Simulation summary

- Au2PbP2 in No. 63: DFT (r2SCAN) density 10.41 g/cm³, energy above competing phases -37 meV/atom, cohesive energy 3.47 eV/atom, states at Fermi level 0.34 per eV per atom
- Os2HfSn in Fm-3m: DFT (PBE) density 16.50 g/cm³, energy above competing phases 107 meV/atom, cohesive energy 6.82 eV/atom
- Cs4ZnP2 in No. 166: r²SCAN+rVV10 density 3.74 g/cm³, energy above competing phases -97 meV/atom, cohesive energy 2.23 eV/atom
- LuRh3C in Pm-3m: DFT (r2SCAN) density 11.78 g/cm³, energy above competing phases 27 meV/atom, cohesive energy 6.24 eV/atom, states at Fermi level 0.08 per eV per atom
- ThOsC2 in No. 38: r²SCAN+rVV10 density 12.73 g/cm³, energy above competing phases 117 meV/atom, cohesive energy 7.78 eV/atom, states at Fermi level 0.218 per eV per atom
- SrTiCl6 in No. 148: r²SCAN+rVV10 density 2.77 g/cm³, energy above competing phases 55 meV/atom, cohesive energy 4.07 eV/atom
- SrTl2P2 in No. 166: DFT (r2SCAN) density 6.64 g/cm³, energy above competing phases 96 meV/atom, cohesive energy 3.02 eV/atom, states at Fermi level 0.02 per eV per atom
- BaHSI in No. 186: r²SCAN+rVV10 density 3.73 g/cm³, energy above competing phases 5 meV/atom, cohesive energy 3.75 eV/atom